Calculated properties

[BEEF-vdW] Co21Ga2B6 in Fm-3m: density of states N(E) averaged over approximately E_F ± 0.4 eV = 1.127 states/eV per atom, near-E_F spin polarization = -52.19 %, largest local spin magnetic moment μ_spin = 1.739 Bohr magnetons